Simulation summary

formula & symmetry & case & theory & result \\
\hline
HfTiN$_2$ & Pmmn, no. 59 & (001) plane strained biaxially by -3%, remaining dimensions unchanged & PET-MAD-S 1.6 (machine-learned potential) & energy relative to the unstrained cell 37.26 meV/atom; mean in-plane stress, positive in tension -20.17 GPa \\
Mn$_3$Co$_3$Sn$_2$ & Amm2, no. 38 & under biaxial strain of -2% in the (001) plane & CHGNet 0.3.0 (machine-learned potential) & energy relative to the unstrained cell 3.362 meV/atom; mean in-plane stress, positive in tension -1.804 GPa \\
CoNi3Si8 & Pmmm & +2.4% uniaxial strain along [001] & DFT-PBEsol & energy relative to the unstrained cell 4.417 meV/atom; uniaxial stress, positive in tension 4.547 GPa \\
ordered Al$_{0.125}$In$_{0.125}$Ga$_{0.75}$Sb$_{0.75}$As$_{0.25}$ & Imm2 & -2.4% uniaxial strain along [010] & DFT-PBE & energy relative to the unstrained cell 3.795 meV/atom; uniaxial stress, positive in tension -1.808 GPa \\